K2CaPbI6 in Fm-3m was studied in HSE06 hybrid DFT, where its calculated bandgap energy equals 3.83 eV.
cubic CuLaO$_{3}$ (at 4 GPa) was studied in r2SCAN meta-GGA, where its calculated bandgap energy equals 0.00 eV.